Simulation summary

IrMoO5 (space group Amm2) (-1.5% biaxial strain in the (001) plane) was studied in SevenNet-l3i5 (machine-learned potential), where its E(ε) − E(0) equals 10.02 meV per atom and its direction-averaged in-plane stress σip (positive for tension) equals -8.230 GPa.
Within MACE-MPA-0 (machine-learned potential), Fe2PtPd (space group P4/mmm) (-1% biaxial strain in the (100) plane) is found to have an E(ε) − E(0) of 1.942 meV per atom and a direction-averaged in-plane stress σip (positive for tension) of -2.240 GPa.
Within DFT-r2SCAN, SnPb2SiGe4 (space group Amm2) (+1.5% biaxial strain in the (010) plane, other dimensions held) is found to have an E(ε) − E(0) of 4.671 meV per atom and a direction-averaged in-plane stress σip (positive for tension) of 1.734 GPa.
Within rigid-ion Morse (force field), GeO6Si2 (space group C222) (+2.4% uniaxial strain along [100], other dimensions held) is found to have an E(ε) − E(0) of 4.938 meV per atom and a tension-positive uniaxial stress of 4.388 GPa.
Ba2FeHgS4 (space group P4/mmm) (+0.5% biaxial strain in the (110) plane) was studied in DFT-PBE (remark: doubtful: it includes the strain energy of another functional's geometry), where its E(ε) − E(0) equals -3.870 meV per atom.
Cu6In3Al2GaO12 (space group P-31m) (+1% biaxial strain in the (0001) plane) was studied in DFT-PBE, where its E(ε) − E(0) equals 0.994 meV per atom.
NaLiCu2Se2 (space group P4mm) (+3% uniaxial strain along [001]) was studied in PW91, where its E(ε) − E(0) equals 0.745 meV per atom and its tension-positive uniaxial stress equals 0.519 GPa.
Within PBE+D3(BJ), BiSb3Te6 (space group R3m) (-1% uniaxial strain along [1-100]) is found to have an E(ε) − E(0) of 0.513 meV per atom and a tension-positive uniaxial stress of -0.523 GPa.
hcp Ag (-1% biaxial strain in the (0001) plane) was studied in DFT (LDA) (remark: doubtful), where its E(ε) − E(0) equals 2.586 meV per atom.
Within SevenNet-l3i5 (machine-learned potential), MoN2Zr (space group P-6m2) (+3% biaxial strain in the (0001) plane, other dimensions held) is found to have an E(ε) − E(0) of 42.17 meV per atom and a direction-averaged in-plane stress σip (positive for tension) of 18.45 GPa.
Ge2MgSc (space group Amm2) (-0.8% biaxial strain in the (001) plane) was studied in PET-OMAD-S (machine-learned potential), where its E(ε) − E(0) equals 1.242 meV per atom and its direction-averaged in-plane stress σip (positive for tension) equals -1.360 GPa.
cubic SrF2 (space group Fm-3m) (+2% biaxial strain in the (110) plane) was studied in DFT-PBEsol, where its E(ε) − E(0) equals 4.105 meV per atom and its direction-averaged in-plane stress σip (positive for tension) equals 2.348 GPa.
Mg5O6Zn (space group P2/m) (-2.4% uniaxial strain along [001]) was studied in SevenNet-l3i5 (machine-learned potential), where its E(ε) − E(0) equals 4.496 meV per atom and its tension-positive uniaxial stress equals -6.143 GPa.
ordered Sr0.5Ba0.5TiO3 (space group P4/mmm) (+2% biaxial strain in the (001) plane) was studied in rigid-ion Morse (force field), where its E(ε) − E(0) equals 6.795 meV per atom and its direction-averaged in-plane stress σip (positive for tension) equals 4.234 GPa.
Within PW91, ordered YTa0.5Nb0.5O4 (space group C2) (+3% uniaxial strain along [010]) is found to have an E(ε) − E(0) of 5.864 meV per atom and a tension-positive uniaxial stress of 4.870 GPa.
L12 FePd3 (+2.4% biaxial strain in the (001) plane, other dimensions held) was studied in MEAM (force field), where its E(ε) − E(0) equals 17.63 meV per atom and its direction-averaged in-plane stress σip (positive for tension) equals 7.744 GPa.